Computed values

α-Al2O3, C_O–Y_Al, charge 0, spin 1, about C1 symmetry, nucleus: Al with 5 O at 1.86 to 1.99 Å and 1 C at 1.96 Å, 1.96 Å from the atom with the most spin; DD-PBE0 on HSE06 geometries (remark: the isotropic part lacks core polarization); a_iso(²⁷Al) 20.1 MHz; ²⁷Al dipolar hyperfine coupling b (A_∥ = a_iso + 2b) 4.82 MHz